Calculated properties

r2SCAN gives hexagonal Ru3CaB2 in No. 191 (on the lattice of CaCo3B2) a mean density of states in a window of roughly ±0.2 eV centred on EF of 0.700 states/eV per atom, a polarization-averaged intraband plasma energy of 6.157 eV, a Drude ħω_p (ab-plane component) of 4.917 eV, an intraband plasma energy for polarisation parallel to the c axis of 8.084 eV, a ρ × λ (directional average) of 6.561 10⁻¹⁶ Ω m² and a bulk resistivity × MFP, basal plane of 9.377 10⁻¹⁶ Ω m². AM05 gives tetragonal RhCaGeSi2 in No. 107 (on the lattice of SrRhGeSi2) a mean density of states in a window of roughly ±0.2 eV centred on EF of 0.383 states/eV per atom. LDA gives tetragonal CuZrHf2N in No. 123 (on the lattice of Hf2ZrAgN) a mean density of states in a window of roughly ±0.2 eV centred on EF of 0.482 states/eV per atom. MS-PBEl gives Hf2GaC in R-3m (on the lattice of Ti2GaC) a mean density of states in a window of roughly ±0.2 eV centred on EF of 0.304 states/eV per atom and a ⟨vF⟩ of 5.962 10⁵ m/s.